rev-vdW-DF2 gives the splitting of surface-bound HCl into adsorbed chlorine and hydrogen atoms on Al-terminated Al3Ti(110) (remark: not checked against measurements) a reaction energy (each species adsorbed separately) of -1.32 eV.

r2SCAN+rVV10 gives the etch step *RuCl + *Cl → RuCl2(g) (the Ru is an adatom, and takes Cl from the terrace) on Ru(0001) with 1.0 Cl/nm² on the terrace (surface area of 1.01 nm² per cell) (remark: not checked against measurements) a reaction energy (to the adsorbed products, before desorption) of 0.17 eV.

RPBE//r2SCAN+rVV10 predicts that the reaction SiH2Cl* → SiH2* + Cl* (decomposition of an adsorbed fragment; the group's Cl moves to a surface Si atom that is three or more bonds from its site, and its Si atom bonds to a surface Si atom that is two bonds from its site) at the two atoms of one dimer (Ge-SiH2Cl and Ge-Cl) on Si(001)-(2×1) with no spectator adsorbates around the reaction site (A = 2.36 nm² per surface cell) (remark: not checked against measurements; a state with two lone dangling bonds may have a lower, spin-polarized form) has a reaction energy of -0.31 eV.

RPBE//rev-vdW-DF2 gives the reaction SiH2Cl2* → SiH2Cl* + Cl* on Mo(111) (remark: not checked against measurements) a reaction energy (each species adsorbed separately) of -2.00 eV.

ωB97M-V//r2SCAN+rVV10 predicts that the reaction O-H* + HfCp(NMe2)3 → O-Hf(C5H5)(NMe2)2* + HNMe2 (HfCp(NMe2)3 = (cyclopentadienyl)tris(dimethylamido)hafnium) at a full inhibitor layer of 2,2,6,6-tetramethyl-3,5-heptanedione (enol) (bound by Hthd + OH* → C11H19O2* + H2O; 1.4 per nm²), less one molecule per cell, on a-SiO2 with a surface OH coverage of 4.1 per nm² (A = 1.45 nm² per cell) (remark: not checked against measurements; one patch of a glass that a learned potential made; the slab has a lower form) has a reaction energy (from the separated reactants to the adsorbed products) of -2.04 eV and a reaction energy (from the separated reactants to the separated products) of -1.72 eV.

optB88-vdW//rev-vdW-DF2 gives the CH2 + O → CH + OH reaction with all species adsorbed on Ir(111) (remark: not checked against measurements) a reaction energy (each species adsorbed separately) of -0.42 eV.

optB88-vdW//rev-vdW-DF2 gives the reaction Pt(acac)* → Pt* + acac* on Si-terminated PtSi(011) (axes b < a < c) (acac: acetylacetonate) (remark: this method puts whole depositions too far uphill) a reaction energy (each species adsorbed separately) of 0.39 eV.

optB88-vdW//rev-vdW-DF2 gives the reaction CHCHCHCHC* → CHCHCHC* + CH* on Ru/Si-terminated CsCl-type RuSi(110) (remark: not checked against measurements; the surface itself rearranges) a reaction energy (each species adsorbed separately) of 0.98 eV.

r2SCAN+rVV10//rev-vdW-DF2 predicts that the reaction Ni(iPr-dad)2* → Ni(CH3CH(CH3)NCHCHNC(CH3)CH3)(iPr-dad)* + H* on Ni/Si-terminated NiSi(111) precovered with 13.0 Si per nm² (1.54 nm² cell, iPr-dad: 1,4-diisopropyl-1,4-diazabutadiene) (remark: this method puts whole depositions too far uphill; the surface itself rearranges; the search may have missed a lower arrangement of the layer) has a reaction energy (each species adsorbed separately) of -2.04 eV.

rev-vdW-DF2//r2SCAN+rVV10 gives the reaction O-H* + SiHCl3 → O-SiCl3* + H2 on a-Al2O3 with a surface OH coverage of 7.2 per nm² (A = 1.11 nm² per cell) (remark: not checked against measurements; one patch of a glass that a learned potential made; other bonds change too; the slab has a lower form) a reaction energy (from the separated reactants to the adsorbed products) of -1.24 eV, a reaction energy (from the separated reactants to the separated products) of -1.22 eV and a desorption energy of the gaseous product of 0.02 eV.

RPBE//rev-vdW-DF2 predicts that CH2NH2* → CHNH2* + H* on N/Ti-terminated TiN(100) (remark: not checked against measurements) has a reaction energy (each species adsorbed separately) of 1.38 eV.

rev-vdW-DF2 predicts that the surface step SiH4* + F* ⟶ SiH3* + HF* on NbSi2(10-12) terminated by Si (remark: not checked against measurements) has a reaction energy (each species adsorbed separately) of 0.99 eV.

optB88-vdW//rev-vdW-DF2 predicts that SiH3CH3(ads) → SiH2CH3(ads) + H(ads) on Si-terminated Mo3Si(110) (remark: not checked against measurements) has a reaction energy (each species adsorbed separately) of 0.14 eV.

r2SCAN+rVV10 gives the reaction Si-O + HCl → Si-Cl + H-O of one molecule with one Si-O bond in OH-containing amorphous SiO2 (OH/Si molar ratio 1/6, cell composition Si36O75H6) (attack at the Si of one SiO4 unit, 1.6 Å bond taken as typical, leaving O shared by 2 Si with a bridging angle of 150°) (remark: this method missed its lab check on reaction energies; the glass is a bond-switching model) a reaction energy (from the free gas and the empty glass, negative if favourable) of 0.46 eV.

rev-vdW-DF2 gives CH2NH2(ads) → CH2(ads) + NH2(ads) on mixed-terminated (Al/Ir) IrAl(110) (remark: not checked against measurements) a reaction energy (each species adsorbed separately) of 0.11 eV.

r2SCAN on r2SCAN+rVV10 geometries predicts that the reaction Si-O + NH3 → Si-NH2 + H-O of one molecule with one Si-O bond in amorphous silicon oxycarbide with 9% C and no H (modelled as Si42C10O64) (at one 1.61 Å bond picked as typical, with the attacked Si bonded to 4 O, and the leaving O to 2 Si at an angle of 122° to the bond) (remark: the same calculation in r2SCAN+rVV10 missed its lab check on reaction energies; the glass is a bond-switching model; other bonds change too) has a reaction energy (from the free gas and the empty glass, negative if favourable) of 1.19 eV.